compound; case; functional; remark; core-level O 1s binding-energy shift (relative to O bonded to O in gaseous O3, after adding the adsorbate-free surface's work function) [eV]
(2×2) phase of fcc-site O on Ir(111) at 1/4 ML coverage; O atom (bonded to 3 Ir of the surface) of reacted O3 (split into O2 (on Ir) and O (on Ir)), adsorption density 0.98 nm⁻²; RPBE ΔSCF on r2SCAN+rVV10 geometries; "not checked against measurements; other products may be lower"; -5.88